Calculations on monoclinic Nb₂TiVSe₈ (#12) with PBEsol yield a mean bond length at the Nb site for 6-fold coordination of 2.560 Å. Calculations on monoclinic W₂NbC₃ (#8) with r2SCAN yield a mean bond length at the Nb site for 6-fold coordination of 2.260 Å. Calculations on triclinic Nb₃WSe₄S₄ (#1) with PBE+D3(BJ) yield a mean bond length at the Nb site for 6-fold coordination of 2.525 Å.